| Crystal | Space group | System | Theory | Remark | Substitution energy [eV] |
|---|---|---|---|---|---|
| Zr₅Te₆ | P3̄m1, #164 | La_Zr (site 1 of 4), 1 in 15 | LDA | doubtful: it includes the strain energy of another functional's geometry | -0.36 |
| Ti3Ni4Ge2Si2 | C2/m | Pd substituting for Ni, 1 in 12 | AM05 | doubtful: it includes the strain energy of another functional's geometry | 0.37 |
| Zn₃Al | I4/mmm, #139 | In_Al, 1 in 8 | r²SCAN | - | 0.38 |
| GaPO2S2 | P1 | Sb substituting for P, 1 in 6 | GGA-PBEsol | - | 2.72 |
| SrPtPd₂As | C2/m, #12 | Ca_Sr, 1 in 6 | r²SCAN+SOC | doubtful: it includes the strain energy of another functional's geometry | 0.03 |
| Ca₃Ag₂Zn | P4/mmm, #123 | Zr_Ca (next to 4 Ag and 4 Zn), 1 in 12 | HSE06 | - | 0.41 |
| Nb₂CSe₂ | - | Si_C in a sheet, 1 in 9 | r²SCAN+SOC | doubtful: it includes the strain energy of another functional's geometry | 1.76 |
| Sc₆GeS₅ | C2/m, #12 | P_S (site 3 of 3), 1 in 20 | r²SCAN+rVV10 | - | 0.70 |
| Sn3S5Se | - | Bi substituting for S (site 2 of 2) in a sheet, 1 in 20 | GGA-PBEsol | - | 2.24 |
| FeNbGe₂ | P4/nmm, #129 | Ti_Nb, 1 in 8 | r²SCAN | - | -0.40 |
| Ta₃ZnC₂ | P6₃/mmc, #194 | Ti_Ta (6-fold site), 1 in 24 | PET-OMAD-S (machine-learned potential) | - | -0.88 |
| InGa₆As₇ | Imm2, #44 | Ge_Ga (site 2 of 3), 1 in 12 | SCAN+rVV10 | doubtful: it includes the strain energy of another functional's geometry | 1.36 |
| La₃Y₂Sn₃ | P6₃/mcm, #193 | Bi_Sn, 1 in 12 | r²SCAN | - | -0.30 |
| Pt₅SnSb | P4/mmm, #123 | In_Sb, 1 in 4 | GGA-PBEsol | - | -0.15 |
| Ba₂Ag₂SeTeF₂ | P4mm, #99 | Br_Se, 1 in 4 | r²SCAN+D4 | doubtful: it includes the strain energy of another functional's geometry | 0.67 |
| HfNb2Se6 | - | Ta substituting for Nb in a sheet, 1 in 6 | vdW-DF3-opt2 | doubtful: it includes the strain energy of another functional's geometry | -0.13 |
| ZrAgCu | P6̄m2, #187 | Sc_Zr, 1 in 12 | GGA-PBEsol | - | 0.04 |
| NaMoO₂ | P1̄, #2 | vanadium-for-molybdenum substitution (site 2 of 2), 1 in 8 | PET-OMAD-S (machine-learned potential) | - | -1.36 |
| Ru2NiCu | P4/mmm | Li substituting for Cu, 1 in 9 | MS-B86bl | doubtful: it includes the strain energy of another functional's geometry | 0.06 |
| NbSeO₅ | P1, #1 | Sc_Nb (6-fold site), 1 in 4 | r²SCAN+rVV10 | - | 0.46 |
| Ti₃Sn | Pm3̄m, #221 | Al_Sn, 1 in 8 | PET-MAD-S 1.6 (machine-learned potential) | - | 0.17 |
| trirutile-type MgBi₂O₆ | - | N_O (site 1 of 2), 1 in 24 | HSE06 | doubtful: it includes the strain energy of another functional's geometry | 4.40 |
| chalcopyrite ZGP | I4̄2d, #122 | Rh_Ge, 1 in 10 | r²SCAN | - | 0.80 |
| Ti4Mo3Al9 | P4/mmm | W substituting for Ti (site 2 of 3), 1 in 8 | r²SCAN-L | doubtful: it includes the strain energy of another functional's geometry | 1.10 |